Computed values

Sc2GeTe4 in P-1 was studied in HSE06 hybrid DFT, where its calculated energy band gap equals 0.85 eV.
The neutral Nb vacancy in Mo2Nb2W3 in #166 (28-atom host supercell, chemical potentials taken from the elemental phases) was studied in r²SCAN-L (remark: doubtful: it includes the strain energy of another functional's geometry), where its E_form equals 3.73 eV.